gas-phase dissociative ionization e⁻ + GeMe3(NC4H8) → GeMe3 + NC4H8⁺ (rearranged) + 2 e⁻, ligand: pyrrolidino by PBE0-D3(BJ)//ωB97X-D3(BJ) (remark: not checked against measurements) → thermochemical threshold at 0 K 8.35 eV
orthorhombic antipolar ZrO$_2$ (space group No. 61, Pbca) containing aluminum on 6.25% of its cation sites and charge-balancing oxygen vacancies on 1.56% of its O sites, clamped to the polar phase's (001) plane at 0% biaxial strain, in its own lowest orientation, one quasi-random Zr30Al2O63 cell by HSE06 on r²SCAN+rVV10 geometries (remark: not checked against measurements) → computed bandgap energy (counting any defect levels) 5.27 eV
second intermediate in the aqueous cleavage of the Si-Si bond of SiF-Si across the dimer of a nine-atom cage cut from Si(100) and capped with H (a cluster model of silicon) by HF, 3 further explicit waters, etchant at 1 mol/L, associative path; at this point: with the bond broken and a new group on the center by ωB97M-V/SMD//B3LYP-D4 → charge of the central Si in Knizia's intrinsic atomic orbital scheme 1.16 e, partial charge on the leaving silicon from intrinsic atomic orbital analysis -0.40 e
the gas-phase ion-pair formation e⁻ + Ta(OH) → Ta⁺ + OH⁻ + e⁻ by r²SCAN-D4//ωB97X-D3(BJ) (remark: not checked against measurements; an atom's spin-orbit lowering may be too small) → thermochemical threshold at 0 K 10.40 eV
the reaction Pt(MeCp)(CH3)3* → Pt(cyclo[C(CH2)CHCHCHCH])(CH3)3* + H* on Si-terminated PtSi(011) (axes b < a < c) by harmonic transition-state theory on RPBE//rev-vdW-DF2 (remark: a pose with a barely broken bond is lower) → log10 of the backward rate constant in site⁻¹ s⁻¹ at 300 °C and unit coverages 0.4
gas-phase ion-pair dissociation e⁻ + Si(O)H$_2$ → SiH$_2$⁺ + O⁻ + e⁻ by PBE0-D3(BJ)//ωB97X-D3(BJ) (remark: not checked against measurements) → thermochemical threshold at 0 K 13.71 eV
gas-phase ion-pair formation e⁻ + Zr(vinyl)Cl3 → ZrCl3⁻ + C2H3⁺ + e⁻ by PBE0-D3(BJ)//ωB97X-D3(BJ) (remark: not checked against measurements; a ground state's spin is unsure) → thermochemical threshold at 0 K 10.72 eV
layer of Al adatoms on the (110) surface of Mo, 1.12 nm² cell by rev-vdW-DF2 (remark: not checked against measurements; lies above a mixture of thinner and denser layers in rev-vdW-DF2) → adlayer formation energy per adsorbate at 3.6/nm², with bulk Al as the reference state -0.76 eV, adlayer formation energy per adsorbate at 5.3/nm², with bulk Al as the reference state -0.80 eV, adlayer formation energy per adsorbate at 7.1/nm², with bulk Al as the reference state -0.83 eV, adlayer formation energy per adsorbate at 8.9/nm², with bulk Al as the reference state -0.86 eV